NbOI2-structured monolayer TaOCl2 (with the ferroelectric distortion removed, cell fully relaxed) was studied in r²SCAN (remark: not checked against measurements; it has no polar well), where its energy difference ΔE (this structure minus the polar one) equals 0.0 meV per 8-atom cell.

Within r2SCAN+rVV10, NbOI2-structured monolayer TiOBr2 (paraelectric reference structure, lattice constants of the ferroelectric phase) (remark: not checked against measurements) is found to have an energy difference ΔE (this structure minus the polar one) of 184.17 meV per 8-atom cell.

NbOI2-structured monolayer TiOF2 (lowest form kept from a search in a 1×2 cell, on the polar form's lattice, space group P2/c) was studied in r2SCAN+rVV10 (remark: not checked against measurements; the polar form is unstable; only roughly relaxed, and may have returned to the polar or another known form), where its energy difference ΔE (this structure minus the polar one) equals -47.00 meV per 8-atom cell, its unsigned electrostatic potential step across it equals 0.00 V and its thickness from atomic positions (z_max − z_min) equals 3.04 Å.

Within r2SCAN+rVV10, an NbOI2-type monolayer of NbOClBr (Cl above, Br below) (most stable candidate from a 1x2 search, polar-phase cell, SG P1) (remark: not checked against measurements; only roughly relaxed, and may have returned to the polar or another known form) is found to have an energy difference ΔE (this structure minus the polar one) of 3 meV per 8-atom cell, an unsigned electrostatic potential step across it of 0.44 V and a thickness from atomic positions (z_max − z_min) of 4.06 Å.

an ordered monolayer of NbOI2-type TaOBrI with alternating Br and I bridges whose metals pair up across Br (in a form with the metals paired across the other halogen, from a polar start, on its own relaxed lattice) was studied in LDA (remark: not checked against measurements; it has no polar well), where its energy difference ΔE (this structure minus the polar one) equals 50.81 meV per 8-atom cell.